1. Cs4RbCa2As3 (I4/mmm): PBE ΔE_f -0.53 eV atom⁻¹
2. A-type Lu2O3 (P-3m1, no. 164): MACE-MPA-0 (machine-learned potential) ΔE_f -3.77 eV atom⁻¹; vs experiment: Lu2O3 (cubic, Ia-3): formation enthalpy = -1878.2 kJ/mol (298 K)
3. monoclinic SnGeSe4 (P2/m, no. 10): rev-vdW-DF2 (remark: doubtful: it includes the strain energy of another functional's geometry) ΔE_f -0.21 eV atom⁻¹
4. trigonal CdZnSe2 (P3m1, no. 156): PBE (remark: doubtful: it includes the strain energy of another functional's geometry) ΔE_f -0.63 eV atom⁻¹